At the r2SCAN+rVV10 level, SiHMe3 adsorbed on hydroxylated rutile SnO2(110), with 4.7 terminal OH and 4.7 bridging OH per nm² (coverage 0.78 per nm², intact) (remark: not checked against measurements; depends on the slab's thickness; at best metastable, as a reacted form is lower in r2SCAN+rVV10) shows an adsorption energy (negative if bound) of -0.42 eV. According to r2SCAN+rVV10, Mo 5-atom cluster supported on TiN(111) with a complete NH layer occupying the next layer of N sites (remark: an idealized termination; this method missed its lab check; reactions weren't searched for, so a lower one may exist) has an energy of the configuration with broken surface bonds relative to the lowest-energy intact one of -4.81 eV.